Simulation summary

| Crystal | System | Method | Remark | Ea relative to separately adsorbed reactants [eV] |
|---|---|---|---|---|
| *CHCHCCHCCH + *O → *CHCCHCCHC + *OH on Rh(100) | - | rev-vdW-DF2 | this method missed its lab check | 1.18 |
| reaction Ru(tmm)(CO)3* + O* → Ru(CO)3* + CH2C(CH2)CH2O* on Ru(10-11) | tmm: trimethylenemethane | rev-vdW-DF2 | this method missed its lab check; only an estimate, as no saddle converged | 1.68 |
| the reaction cyclo[CH2CH2CHCHCH2CHCHCH]* + O* → cyclo[CCH2CH2CHCHCHCH2CH]* + OH* on Ir(100) | - | rev-vdW-DF2 | this method missed its lab check | 0.65 |
| reaction Mo(CH2CHCH2)Cp(CO)2* + O* → MoCp(CO)2* + CH2CH(CH2)O* on Mo(321) | - | optB88-vdW//rev-vdW-DF2 | the same calculation in rev-vdW-DF2 missed its lab check; an adsorbate's ring lies on the surface, and has nearly left its metal; the path may rise further; the barrier may be far too high, as the path may not begin at the reactant's lowest pose; only an estimate, as no saddle converged | 1.57 |
| the reaction Al(CH3)3* + ZrF4* → Al(CH3)3F* + ZrF3* on Al-terminated D023-ZrAl3(110) | - | r2SCAN+rVV10//rev-vdW-DF2 | the same calculation in rev-vdW-DF2 missed its lab check; the barrier may be too low, as DFT didn't follow the whole path | 1.63 |
| reaction AlCl2* + CuCl* → AlCl3* + Cu* on Al/Cu-terminated θ-CuAl2(101) | - | optB88-vdW//rev-vdW-DF2 | the same calculation in rev-vdW-DF2 missed its lab check; only an estimate, as no saddle converged | 0.43 |
| formation of adsorbed HCl from RuCl* and H*, leaving Ru*, on Al/Ru-terminated RuAl(110) | - | RPBE//rev-vdW-DF2 | the path's real top is probably higher; probably too high; only an estimate, as no saddle converged | 2.34 |
| the reaction Pt(CH3)2(CO)2* + H* → Pt(CH3)(CO)2* + CH4* on Pt(111) | - | rev-vdW-DF2 | this method missed its lab check | 0.83 |